First-principles data

We ran PBEsol ΔSCF on r²SCAN+rVV10 geometries on a surface Zr atom (bonded to 6 O, and to I of the adsorbate; 1.2 Å below the adsorbate-free surface's top heavy atom; one of 2 alike) beside intact adsorbed SiH2I2 on bare monoclinic-phase ZrO2 (-111) substrate (at a coverage of 0.75/nm²) (remark: its lab check passed, but had no case like this; partly dissociated, with a bond stretched by over 18%; at best metastable, as a reacted form is lower; less sure for a transition metal in a compound) and found that its zirconium 3d5/2 core-electron binding energy shift (ΔCEBE) from the same level in the substrate is 0.06 eV.